Computed values

compound & space group & case & functional & result \\
\hline
ScZr9Al2 & P4/mmm & (201) surface & r²SCAN & E_surf 1.73 J/m² \\
TaZr3Se8 & R-3m, no. 166 & - & r2SCAN+rVV10 & average voltage vs. Li down to 0.05 V 1.07 V; specific capacity for lithium down to 0.05 V 395 mAh/g; ΔV/V (Li half-cell, discharged to 0.05 V) 70 % \\
Hf3GaN & Cmcm & - & r²SCAN & E_f -1.13 eV per atom \\
Zn2Ti3N & P4_132, no. 213 & (111) slab & r²SCAN & E_surf 2.09 J/m² \\
BaMn2O4 & P21/m & - & spin-polarised G0W0 from HSE06 (with PBEsol+U's spin-orbit coupling added) & conduction-band-edge exchange splitting ΔE_ex (G₀W₀/HSE06 + SOC) 0.00 eV; QP band gap E_g (G0W0/HSE06, with SOC) 3.73 eV; energy of the lowest unoccupied d state above the CBM (G0W0 on HSE06, with SOC) 0.00 eV \\
CaY2Te4 & P2/m & - & evGW0 from r2SCAN & smallest direct gap from eigenvalue self-consistent GW0 2.05 eV \\
Hf5Te4 & I4/m, no. 87 & - & vdW-DF-cx & E_f -0.68 eV per atom \\
BiScO3 (bismuth scandium oxide) & C2/c, no. 15 & - & r2SCAN+rVV10 & E_f -2.61 eV per atom \\
InHf2B & P6_3/mmc, no. 194 & - & r²SCAN & magnetization M 0.00 μ_B/atom \\
KBr & Pm-3m & (321) surface & r²SCAN & E_surf 0.19 J/m² \\
Al2Cu4Y & I4/mmm, no. 139 & - & r²SCAN & volume per atom 14.7 Å^3/atom \\
Zr5As2Te4 & R-3m, no. 166 & - & r2SCAN+rVV10 & E_f -1.17 eV per atom \\
Al2YN3 & Cmc2_1, no. 36 & - & r²SCAN & bulk modulus 176 GPa \\
Ni4Cu3NaO12 & Im-3, no. 204 & - & r²SCAN & E_f -0.90 eV per atom \\
VCu2Sr2F12 & P-1, no. 2 & - & derived from the RPA on the spins' coupling (on r2SCAN+U's orbitals) & RPA energy of the ferromagnetic state relative to the most stable antiparallel order 6 meV per magnetic atom \\
Ru7Co & P-6m2, no. 187 & - & r²SCAN & maximum local moment m_max 1.35 μ_B; μ_0M 0.00 T; unsigned degree of spin polarisation at E_F 0.00 % \\